Calculated properties

- sixfold-coordinated site on the α-AlF3 (01-12) surface, top Al atom (originally bonded to 6 F) carrying 1 NMe3, 1.92 nm² slab cell: r²SCAN+rVV10 (remark: a state may be metastable) Bader atomic charge of Al 2.64 e, total Bader charge of the ligands 0.09 e, outward displacement Δz of the aluminum atom 0.00 Å, shortest Al–surface bond length 1.74 Å, number of bonds anchoring the aluminum atom to the surface that remain 5